Calculated properties

1. LaMg$_{9}$Ag$_{3}$ (#12): r2SCAN interband imaginary permittivity ε″ at 0.5 eV 130, interband imaginary permittivity ε″ at 0.75 eV 68, interband imaginary permittivity ε″ at 1 eV 44, interband imaginary permittivity ε″ at 1.25 eV 30, interband imaginary permittivity ε″ at 1.5 eV 25, interband imaginary permittivity ε″ at 2 eV 17